DFT results

Ba4Zr3SnO12 [P4/mmm], +2% biaxial strain in the (001) plane by GGA-PBEsol => E_strain 11.83 meV atom⁻¹, average in-plane normal stress (+ tensile, − compressive) 6.284 GPa
LaYNb₂O₈ [C2], uniaxial strain ε = -1% along [010] by MACE-MPA-0 (machine-learned potential) => E_strain 0.579 meV atom⁻¹, tension-positive uniaxial stress -1.384 GPa
GeSn₅N₈ [F4̄3m], uniaxial strain ε = +3% along [001] by GGA-PBEsol => E_strain 6.912 meV atom⁻¹, tension-positive uniaxial stress 6.005 GPa
LaY₄N₅ [R3̄m], (0001)-plane biaxial strain: +2% by r2SCAN meta-GGA => E_strain 12.82 meV atom⁻¹, average in-plane normal stress (+ tensile, − compressive) 6.478 GPa
HfZrGe₂O₈ [I4̄], (001)-plane biaxial strain: -3% by GGA-PBE (remark: doubtful) => E_strain 29.26 meV atom⁻¹
vacancy-ordered double perovskite K₂TiCl₆ [Fm3̄m], ε = +1.6% along [110], all other strain components zero by PET-OMAD-S (machine-learned potential) => E_strain 0.518 meV atom⁻¹, tension-positive uniaxial stress 0.382 GPa
Y₂O₃ [P2₁/m], (010) plane strained biaxially by +1.5%, remaining dimensions unchanged by MACE-MPA-0 (machine-learned potential) => E_strain 6.796 meV atom⁻¹, average in-plane normal stress (+ tensile, − compressive) 4.961 GPa
Sc3Ga5BAl3N12 [P31m], -1% biaxial strain in the (10-10) plane by GGA-PBEsol => E_strain 2.454 meV atom⁻¹, average in-plane normal stress (+ tensile, − compressive) -3.409 GPa